Simulation summary

Formula & Symmetry & Case & Theory & Remark & Result & experimental value \\
\hline
VNbC$_{2}$ & P$\bar{6}$m2 & - & rSCAN & - & density of states within about 0.2 eV of the Fermi level 0.568 states/eV per atom; mean Fermi velocity 4.508 10⁵ m/s & - \\
cubic perovskite SrFeO3 & Pm-3m & - & vdW-DF-C09 & - & density of states within about 0.2 eV of the Fermi level 0.221 states/eV per atom; spin polarisation near the Fermi level -29.44 %; largest spin moment on one atom 2.810 μB & ordered moment 2.7 μB (cubic perovskite, for Fe, 77 K, stoichiometric, helical order) \\
Ga$_{3}$N$_{2}$As & Imm2 & shear strain of +6.75% between the [100] and [010] directions & WC & - & density of states within about 0.2 eV of the Fermi level 0.051 states/eV per atom; energy relative to the unstrained cell 9.018 meV/atom; shear stress 2.895 GPa & - \\
rhombohedral Sb & R-3m & - & MS2 & doubtful & density of states within about 0.2 eV of the Fermi level 0.092 states/eV per atom & - \\
In$_{2}$SbAsSeTe$_{5}$ & Pm & -2% (001) biaxial strain & PBE+D3(BJ) & doubtful & density of states within about 0.2 eV of the Fermi level 0.242 states/eV per atom & - \\
TiPb$_{2}$NbO$_{6}$ & Pmm2 & - & PBEsol & - & density of states within about 0.2 eV of the Fermi level 0.244 states/eV per atom & - \\
AgTlSe$_{2}$ & P3m1 & - & PBEsol & - & density of states within about 0.2 eV of the Fermi level 0.270 states/eV per atom; mean Fermi velocity 2.616 10⁵ m/s & - \\
CaCuAlSb2 & P3m1 & +1.5% biaxial strain in the (0001) plane & PBE & - & density of states within about 0.2 eV of the Fermi level 0.091 states/eV per atom & - \\